| Formula | Space group | Method | Calculated smallest direct band-gap energy E_g,dir [eV] | Calculated E_g (with SOC) [eV] | Calculated lowest direct bandgap including spin-orbit interaction [eV] |
|---|---|---|---|---|---|
| TlLuGeS3 | P21/m | HSE06 | 1.84 | 1.56 | 1.83 |